We ran hybrid DFT (HSE06) on Pt2Ni5 (100) (C2/m) (t_film = 7.9 Å) (remark: doubtful: it includes the strain energy of another functional's geometry) and found that its surface formation energy is 1.9 J/m2.
When silicon substituting for arsenic in BaTaRuAs2 (I-4m2) (1-in-10 replacement) is calculated with MS0 (remark: doubtful: it includes the strain energy of another functional's geometry), the ΔE_sub is 1.0 eV.
We ran PBEsol+DMFT on copper substituting for nickel (site 3 of 4) in Fe2CoPt7Ni4 (P4mm) (25% Cu doping) and found that its largest paramagnetic-state d-shell local moment at long times is 2.596 μB and its largest instantaneous d-shell magnetic moment is 2.829 μB.
We ran HISS on Tl2PtCl5Br (I4mm) and found that its calculated min. direct gap is 3.390 eV.
When MgHg4SeTe4 (100) (Imm2) (t_film = 6.8 Å) is calculated with hybrid DFT (HSE06), the calculated band-gap energy is 1.4 eV.
We ran BEEF-vdW on kesterite Cu2ZnSnS4 and found that its calculated gap between the highest occupied and lowest unoccupied levels is 0.298 eV.
When Ir2Si (100) (Pnma) (t_film = 5.3 Å) is calculated with HSEsol (remark: doubtful), the near-Fermi-level density of states (DOS, window half-width ≈ 0.2 eV) is 0.460 states/eV per atom.
When the (001) surface of Ce2Br5 (P21/m) (13.4 Å film) is calculated with MS1 (remark: doubtful: the cells may be in different spin or electronic states, so their differences needn't come from the stated change), the calculated band-gap energy is 0.2 eV.